First-principles data

Formula, Space group, Case, Method, Remark, VBM depth below vacuum [eV]
CuGe3As4, Pmn21, "(110) surface, 10.4 Å film", SCAN+rVV10, -, 4.8
CdZn2Te3, Imm2, "(010) surface, 19.7 Å film", vdW-DF2, -, 5.4
LaRhGeO, P4/nmm, "(100) surface, 4.1 Å film", HSE06, "doubtful: the k-points may have missed a band edge, or a crossing of bands", 4.4
CrAsSe(001), #198, 9.0 Å thick film, HSE06, -, 5.4